Simulation summary

At the transition-state theory on ωB97M-V//PBE0-D3(BJ) level, the gas-phase reaction SiI4 + H2S → SiI3(SH) + HI (remark: not checked against measurements; the barrier from the reactants' complex may be much higher) shows a log10 of the rate per molecule in s⁻¹ under 100 Pa of the co-reactant (200 °C) of -12.4, a log10 of the rate per molecule in s⁻¹ under 100 Pa of the co-reactant (300 °C) of -9.7 and a log10 of the rate per molecule in s⁻¹ under 100 Pa of the co-reactant (400 °C) of -7.7.

At the transition-state theory on CCSD(T)//PBE0-D3(BJ) level, the gas-phase reaction CoCp2 + H2O → CoCp(OH) + CpH (remark: not checked against measurements; the saddle lies below the separated products; a ground state's spin is unsure; a large T1 diagnostic; the products need a change of spin; the barrier from the reactants' complex may be much higher) shows a log10 of the rate per molecule in s⁻¹ under 100 Pa of the co-reactant (200 °C) of -13.6, a log10 of the rate per molecule in s⁻¹ under 100 Pa of the co-reactant (300 °C) of -10.7 and a log10 of the rate per molecule in s⁻¹ under 100 Pa of the co-reactant (400 °C) of -8.7.

At the transition-state theory on CCSD(T)//PBE0-D3(BJ) level, the gas-phase reaction AlBr3 + H2O → AlBr2(OH) + HBr (remark: not checked against measurements; the saddle lies below the separated products; the reactants first form a complex; the barrier from the reactants' complex may be much higher) shows a log10 of the rate per molecule in s⁻¹ under 100 Pa of the co-reactant (200 °C) of 4.6, a log10 of the rate per molecule in s⁻¹ under 100 Pa of the co-reactant (300 °C) of 4.5 and a log10 of the rate per molecule in s⁻¹ under 100 Pa of the co-reactant (400 °C) of 4.4.

At the transition-state theory on r²SCAN-D4//PBE0-D3(BJ) level, the gas-phase reaction MoBr4 + SiH4 → MoHBr3 + SiH3Br (remark: not checked against measurements; oxidative addition wasn't searched) shows a log10 of the rate per molecule in s⁻¹ under 100 Pa of the co-reactant (200 °C) of -7.1, a log10 of the rate per molecule in s⁻¹ under 100 Pa of the co-reactant (300 °C) of -5.2 and a log10 of the rate per molecule in s⁻¹ under 100 Pa of the co-reactant (400 °C) of -3.9.

According to transition-state theory on PBE0-D3(BJ), the gas-phase reaction Si(nPr)(OMe)3 + H2O → Si(nPr)(OH)(OMe)2 + MeOH (remark: not checked against measurements; the barrier from the reactants' complex may be much higher) has a log10 of the rate per molecule in s⁻¹ under 100 Pa of the co-reactant (200 °C) of -9.3, a log10 of the rate per molecule in s⁻¹ under 100 Pa of the co-reactant (300 °C) of -7.4 and a log10 of the rate per molecule in s⁻¹ under 100 Pa of the co-reactant (400 °C) of -6.0.

According to transition-state theory on ωB97M-V//PBE0-D3(BJ), the gas-phase reaction Ge(NEt2)4 + NH3 → Ge(NH2)(NEt2)3 + HNEt2 (remark: not checked against measurements; the barrier from the reactants' complex may be much higher) has a log10 of the rate per molecule in s⁻¹ under 100 Pa of the co-reactant (200 °C) of -14.9, a log10 of the rate per molecule in s⁻¹ under 100 Pa of the co-reactant (300 °C) of -12.0 and a log10 of the rate per molecule in s⁻¹ under 100 Pa of the co-reactant (400 °C) of -9.9.

At the transition-state theory on r²SCAN-D4//PBE0-D3(BJ) level, the gas-phase reaction Te(OiPr)2 + NH3 → Te(NH2)(OiPr) + iPrOH (remark: not checked against measurements; the barrier from the reactants' complex may be much higher) shows a log10 of the rate per molecule in s⁻¹ under 100 Pa of the co-reactant (200 °C) of -5.3, a log10 of the rate per molecule in s⁻¹ under 100 Pa of the co-reactant (300 °C) of -4.0 and a log10 of the rate per molecule in s⁻¹ under 100 Pa of the co-reactant (400 °C) of -3.1.

At the transition-state theory on r²SCAN-D4//PBE0-D3(BJ) level, the gas-phase reaction Ir(EtCp)(CO)2 + H2 → IrH(CO)2 + EtCpH (remark: not checked against measurements; the saddle lies below the separated products; oxidative addition wasn't searched) shows a log10 of the rate per molecule in s⁻¹ under 100 Pa of the co-reactant (200 °C) of -11.8, a log10 of the rate per molecule in s⁻¹ under 100 Pa of the co-reactant (300 °C) of -8.9 and a log10 of the rate per molecule in s⁻¹ under 100 Pa of the co-reactant (400 °C) of -7.0.

According to transition-state theory on ωB97M-V//PBE0-D3(BJ), the gas-phase reaction SiMe3(NEt2) + H2O → SiMe2(NEt2)(OH) + CH4 (remark: not checked against measurements; the barrier from the reactants' complex may be much higher) has a log10 of the rate per molecule in s⁻¹ under 100 Pa of the co-reactant (200 °C) of -19.4, a log10 of the rate per molecule in s⁻¹ under 100 Pa of the co-reactant (300 °C) of -15.8 and a log10 of the rate per molecule in s⁻¹ under 100 Pa of the co-reactant (400 °C) of -13.2.

At the transition-state theory on ωB97M-V//PBE0-D3(BJ) level, the gas-phase reaction SiMe3(NHSiMe3) + NH3 → SiMe3(NH2) + SiMe3(NH2) (remark: not checked against measurements; the barrier from the reactants' complex may be much higher) shows a log10 of the rate per molecule in s⁻¹ under 100 Pa of the co-reactant (200 °C) of -16.7, a log10 of the rate per molecule in s⁻¹ under 100 Pa of the co-reactant (300 °C) of -13.5 and a log10 of the rate per molecule in s⁻¹ under 100 Pa of the co-reactant (400 °C) of -11.2.

According to transition-state theory on PBE0-D3(BJ), the gas-phase reaction IrCp(C2H4)2 + NH3 → Ir(NH2)(C2H4)2 + CpH (remark: not checked against measurements; the saddle lies below the separated products; the barrier from the reactants' complex may be much higher) has a log10 of the rate per molecule in s⁻¹ under 100 Pa of the co-reactant (200 °C) of -15.3, a log10 of the rate per molecule in s⁻¹ under 100 Pa of the co-reactant (300 °C) of -11.8 and a log10 of the rate per molecule in s⁻¹ under 100 Pa of the co-reactant (400 °C) of -9.8.

According to transition-state theory on ωB97M-V//PBE0-D3(BJ), the gas-phase reaction TiF4 + H2S → TiF3(SH) + HF (remark: not checked against measurements; the saddle lies below the separated products; the barrier from the reactants' complex may be much higher) has a log10 of the rate per molecule in s⁻¹ under 100 Pa of the co-reactant (200 °C) of -6.3, a log10 of the rate per molecule in s⁻¹ under 100 Pa of the co-reactant (300 °C) of -4.6 and a log10 of the rate per molecule in s⁻¹ under 100 Pa of the co-reactant (400 °C) of -3.4.

At the transition-state theory on ωB97M(2)//PBE0-D3(BJ) level, the gas-phase reaction Hf(MeCp)2Me(OMe) + HF → Hf(MeCp)MeF(OMe) + MeCpH (remark: not checked against measurements; the barrier from the reactants' complex may be much higher) shows a log10 of the rate per molecule in s⁻¹ under 100 Pa of the co-reactant (200 °C) of -3.9, a log10 of the rate per molecule in s⁻¹ under 100 Pa of the co-reactant (300 °C) of -2.8 and a log10 of the rate per molecule in s⁻¹ under 100 Pa of the co-reactant (400 °C) of -2.0.

At the transition-state theory on CCSD(T)//PBE0-D3(BJ) level, the gas-phase reaction SnEt4 + H2O → SnEt3(OH) + C2H6 (remark: not checked against measurements; the barrier from the reactants' complex may be much higher) shows a log10 of the rate per molecule in s⁻¹ under 100 Pa of the co-reactant (200 °C) of -13.9, a log10 of the rate per molecule in s⁻¹ under 100 Pa of the co-reactant (300 °C) of -11.0 and a log10 of the rate per molecule in s⁻¹ under 100 Pa of the co-reactant (400 °C) of -8.9.

At the transition-state theory on r²SCAN-D4//PBE0-D3(BJ) level, the gas-phase reaction CoCp(chd) + H2 → CoH(chd) + CpH (chd: 1,3-cyclohexadiene) (remark: not checked against measurements; the saddle lies below the separated products; the products need a change of spin; oxidative addition wasn't searched) shows a log10 of the rate per molecule in s⁻¹ under 100 Pa of the co-reactant (200 °C) of -16.6, a log10 of the rate per molecule in s⁻¹ under 100 Pa of the co-reactant (300 °C) of -13.0 and a log10 of the rate per molecule in s⁻¹ under 100 Pa of the co-reactant (400 °C) of -10.5.

At the transition-state theory on CCSD(T)//PBE0-D3(BJ) level, the gas-phase reaction GeH4 + HF → GeH3F + H2 (remark: not checked against measurements; a structure keeps a stray imaginary mode; the barrier from the reactants' complex may be much higher) shows a log10 of the rate per molecule in s⁻¹ under 100 Pa of the co-reactant (200 °C) of -15.2, a log10 of the rate per molecule in s⁻¹ under 100 Pa of the co-reactant (300 °C) of -11.8 and a log10 of the rate per molecule in s⁻¹ under 100 Pa of the co-reactant (400 °C) of -9.4.

According to transition-state theory on r²SCAN-D4//ωB97M-V, the gas-phase reaction SnI4 + NH3 → SnI3(NH2) + HI (remark: not checked against measurements; the saddle lies below the separated products; the barrier from the reactants' complex may be much higher) has a log10 of the rate per molecule in s⁻¹ under 100 Pa of the co-reactant (200 °C) of -4.6, a log10 of the rate per molecule in s⁻¹ under 100 Pa of the co-reactant (300 °C) of -3.2 and a log10 of the rate per molecule in s⁻¹ under 100 Pa of the co-reactant (400 °C) of -2.2.

At the transition-state theory on PBE0-D3(BJ)//ωB97M-V level, the gas-phase reaction Co(acac)3 + H2O → Co(OH)(acac)2 + Hacac (acac: acetylacetonato) (remark: not checked against measurements; the products need a change of spin; the barrier from the reactants' complex may be much higher) shows a log10 of the rate per molecule in s⁻¹ under 100 Pa of the co-reactant (200 °C) of -9.7, a log10 of the rate per molecule in s⁻¹ under 100 Pa of the co-reactant (300 °C) of -7.5 and a log10 of the rate per molecule in s⁻¹ under 100 Pa of the co-reactant (400 °C) of -5.9.

According to transition-state theory on CCSD(T)//PBE0-D3(BJ), the gas-phase reaction CoCp2 + HF → CoCpF + CpH (remark: not checked against measurements; a ground state's spin is unsure; a large T1 diagnostic; the products need a change of spin; the barrier from the reactants' complex may be much higher) has a log10 of the rate per molecule in s⁻¹ under 100 Pa of the co-reactant (200 °C) of -10.3, a log10 of the rate per molecule in s⁻¹ under 100 Pa of the co-reactant (300 °C) of -7.9 and a log10 of the rate per molecule in s⁻¹ under 100 Pa of the co-reactant (400 °C) of -6.2.

According to transition-state theory on CCSD(T)//ωB97M-V, the gas-phase reaction WBr6 + H2 → WHBr5 + HBr (remark: not checked against measurements) has a log10 of the rate per molecule in s⁻¹ under 100 Pa of the co-reactant (200 °C) of -5.7, a log10 of the rate per molecule in s⁻¹ under 100 Pa of the co-reactant (300 °C) of -3.9 and a log10 of the rate per molecule in s⁻¹ under 100 Pa of the co-reactant (400 °C) of -2.7.

At the transition-state theory on CCSD(T)//PBE0-D3(BJ) level, the gas-phase reaction CrCp2 + HF → CrCpF + CpH (remark: not checked against measurements; a ground state's spin is unsure; the program warned about an electronic state; the products need a change of spin; the barrier from the reactants' complex may be much higher) shows a log10 of the rate per molecule in s⁻¹ under 100 Pa of the co-reactant (200 °C) of -4.1, a log10 of the rate per molecule in s⁻¹ under 100 Pa of the co-reactant (300 °C) of -2.8 and a log10 of the rate per molecule in s⁻¹ under 100 Pa of the co-reactant (400 °C) of -1.9.

At the transition-state theory on PBE0-D3(BJ) level, the gas-phase reaction WOF4 + H2 → W(O)HF3 + HF (remark: not checked against measurements) shows a log10 of the rate per molecule in s⁻¹ under 100 Pa of the co-reactant (200 °C) of -12.9, a log10 of the rate per molecule in s⁻¹ under 100 Pa of the co-reactant (300 °C) of -9.9 and a log10 of the rate per molecule in s⁻¹ under 100 Pa of the co-reactant (400 °C) of -7.8.

According to transition-state theory on ωB97M(2)//PBE0-D3(BJ), the gas-phase reaction RhI3 + NH3 → RhI2(NH2) + HI (remark: not checked against measurements; the saddle lies below the separated products; a ground state's spin is unsure; the barrier from the reactants' complex may be much higher) has a log10 of the rate per molecule in s⁻¹ under 100 Pa of the co-reactant (200 °C) of -4.2, a log10 of the rate per molecule in s⁻¹ under 100 Pa of the co-reactant (300 °C) of -2.9 and a log10 of the rate per molecule in s⁻¹ under 100 Pa of the co-reactant (400 °C) of -2.0.

At the transition-state theory on ωB97M(2)//PBE0-D3(BJ) level, the gas-phase reaction SiMe(OMe)3 + H2O → SiMe(OH)(OMe)2 + MeOH (remark: not checked against measurements; the barrier from the reactants' complex may be much higher) shows a log10 of the rate per molecule in s⁻¹ under 100 Pa of the co-reactant (200 °C) of -9.8, a log10 of the rate per molecule in s⁻¹ under 100 Pa of the co-reactant (300 °C) of -7.8 and a log10 of the rate per molecule in s⁻¹ under 100 Pa of the co-reactant (400 °C) of -6.4.

According to transition-state theory on r²SCAN-D4//PBE0-D3(BJ), the gas-phase reaction GaH3 + H2O → GaH2(OH) + H2 (remark: not checked against measurements; the barrier from the reactants' complex may be much higher) has a log10 of the rate per molecule in s⁻¹ under 100 Pa of the co-reactant (200 °C) of 0.7, a log10 of the rate per molecule in s⁻¹ under 100 Pa of the co-reactant (300 °C) of 1.2 and a log10 of the rate per molecule in s⁻¹ under 100 Pa of the co-reactant (400 °C) of 1.6.

At the transition-state theory on PBE0-D3(BJ) level, the gas-phase reaction Ta(NMe2)5 + H2O → Ta(NMe2)4(OH) + HNMe2 (remark: not checked against measurements; the reactants first form a complex; the barrier from the reactants' complex may be much higher) shows a log10 of the rate per molecule in s⁻¹ under 100 Pa of the co-reactant (200 °C) of 2.7, a log10 of the rate per molecule in s⁻¹ under 100 Pa of the co-reactant (300 °C) of 2.6 and a log10 of the rate per molecule in s⁻¹ under 100 Pa of the co-reactant (400 °C) of 2.5.

According to transition-state theory on r²SCAN-D4//PBE0-D3(BJ), the gas-phase reaction Ag(Me-amd) + H2O → Ag(OH) + HMe-amd (Me-amd: N,N'-dimethylacetamidinato) (remark: not checked against measurements; the saddle lies below the separated products; the reactants first form a complex; the barrier from the reactants' complex may be much higher) has a log10 of the rate per molecule in s⁻¹ under 100 Pa of the co-reactant (200 °C) of 2.4, a log10 of the rate per molecule in s⁻¹ under 100 Pa of the co-reactant (300 °C) of 3.3 and a log10 of the rate per molecule in s⁻¹ under 100 Pa of the co-reactant (400 °C) of 4.0.

At the transition-state theory on r²SCAN-D4//PBE0-D3(BJ) level, the gas-phase reaction Ta(OMe)5 + H2S → Ta(OMe)4(SH) + MeOH (remark: not checked against measurements; the saddle lies below the separated products; the barrier from the reactants' complex may be much higher) shows a log10 of the rate per molecule in s⁻¹ under 100 Pa of the co-reactant (200 °C) of 2.3, a log10 of the rate per molecule in s⁻¹ under 100 Pa of the co-reactant (300 °C) of 2.2 and a log10 of the rate per molecule in s⁻¹ under 100 Pa of the co-reactant (400 °C) of 2.2.

At the transition-state theory on ωB97M-V//PBE0-D3(BJ) level, the gas-phase reaction Rh(EtCp)(cod) + NH3 → Rh(NH2)(cod) + EtCpH (cod: 1,5-cyclooctadiene) (remark: not checked against measurements; the saddle lies below the separated products; the barrier from the reactants' complex may be much higher) shows a log10 of the rate per molecule in s⁻¹ under 100 Pa of the co-reactant (200 °C) of -14.8, a log10 of the rate per molecule in s⁻¹ under 100 Pa of the co-reactant (300 °C) of -11.8 and a log10 of the rate per molecule in s⁻¹ under 100 Pa of the co-reactant (400 °C) of -9.7.

According to transition-state theory on PBE0-D3(BJ), the gas-phase reaction Ta(NEtMe)5 + H2S → Ta(NEtMe)4(SH) + HNEtMe (remark: not checked against measurements; the barrier from the reactants' complex may be much higher) has a log10 of the rate per molecule in s⁻¹ under 100 Pa of the co-reactant (200 °C) of -0.6, a log10 of the rate per molecule in s⁻¹ under 100 Pa of the co-reactant (300 °C) of -0.2 and a log10 of the rate per molecule in s⁻¹ under 100 Pa of the co-reactant (400 °C) of 0.1.

According to transition-state theory on ωB97M-V, the gas-phase reaction GaBr3 + NH3 → GaBr2(NH2) + HBr (remark: not checked against measurements; the saddle lies below the separated products; the barrier from the reactants' complex may be much higher) has a log10 of the rate per molecule in s⁻¹ under 100 Pa of the co-reactant (200 °C) of -2.9, a log10 of the rate per molecule in s⁻¹ under 100 Pa of the co-reactant (300 °C) of -1.9 and a log10 of the rate per molecule in s⁻¹ under 100 Pa of the co-reactant (400 °C) of -1.2.

According to transition-state theory on CCSD(T)//PBE0-D3(BJ), the gas-phase reaction ZrI4 + H2O → ZrI3(OH) + HI (remark: not checked against measurements; the barrier from the reactants' complex may be much higher) has a log10 of the rate per molecule in s⁻¹ under 100 Pa of the co-reactant (200 °C) of 0.0, a log10 of the rate per molecule in s⁻¹ under 100 Pa of the co-reactant (300 °C) of 0.6 and a log10 of the rate per molecule in s⁻¹ under 100 Pa of the co-reactant (400 °C) of 1.1.